According to DFT-r2SCAN, a Ga atom (bonded to 4 O; 3.89 Å from the defect) at an O vacancy holding two H (charge +2; as one H on metal and a hydroxyl; the missing O was bonded to 3 Ga; nearest metals Ga at 1.9 Å, Ga at 2.2 Å, Ga at 2.3 Å, In at 3.5 Å and Ga at 3.7 Å) in a-InGaO (In:Ga = 1:5) (remark: such values missed their lab check; a learned potential made the glass; the sign means little, as η is near 1) has a C_Q(⁷¹Ga) of 15.3 MHz and an EFG asymmetry parameter η of 0.93.